First-principles data

With EAM (force field), we obtain for gamma′-Ni3Al (Pm-3m) a volume of 12 Å³/atom.